DFT results

compound & space group & case & method & remark & result \\
\hline
Ti$_{2}$Nb$_{2}$C$_{3}$ & C2/m & - & PBEsol & - & calculated band gap 0.00 eV \\
Ga$_{4}$GeSb$_{2}$Te (100) & I$\bar{4}$2m & film thickness 6.0 Å & LDA & - & ionization energy 4.78 eV \\
Nb$_{2}$Co$_{3}$Cu (110) & Ama2 & film thickness 8.5 Å & r2SCAN & - & surface energy 2.60 J/m2 \\
ordered GaSe$_{0.75}$S$_{0.25}$ & C2/m & freestanding sheet, 1-layer-thick film & r2SCAN+D3(BJ) & doubtful & ionization energy 6.09 eV \\
Y$_{10}$Ga$_{3}$As$_{3}$ & P$\bar{6}$2m & - & HSE06 & - & formation energy -0.99 eV/atom \\
A15 Nb$_{3}$Ge & - & Zn incorporated on the Nb sublattice (ZnNb), 1 out of 24 & r2SCAN+SOC & - & density of states within about 0.4 eV of the Fermi level 0.839 states/eV per atom \\
VZn7 & Fm-3m & - & r2SCAN+rVV10 & - & density of states within about 0.4 eV of the Fermi level 0.356 states/eV per atom \\
Ti$_{4}$Ga$_{5}$Sn (110) & P4/m & film thickness 9.0 Å & PBEsol & - & surface energy 2.08 J/m2 \\
Fe$_{5}$Co$_{2}$Pd$_{2}$Ni & P4/mmm & - & r2SCAN & - & density of states within about 0.4 eV of the Fermi level 0.625 states/eV per atom; spin polarisation near the Fermi level -60.49 %; shear modulus (Hill average) 78.05 GPa; Young's modulus (Hill average) 204.6 GPa; elastic constant C11 278.7 GPa; elastic constant C12 96.72 GPa \\
BeCu2GeS4 & C2 & - & PBEsol+U & - & hole mass (harmonic mean over directions) 0.437 m_e \\
InAl2P3 & P3m1 & Zn substituting for Al (site 4 of 4), 1 in 16 & r2SCAN & doubtful: the moment doesn't fit the electron count, so bands are partly filled on this k-mesh & net spin moment of the cell 0.555 μB; largest spin moment on one atom 0.062 μB \\
Mn$_{2}$Rh$_{3}$Ge (010) & Cmmm & film thickness 12.8 Å & PBEsol & - & net magnetic moment 1.42 μB/atom \\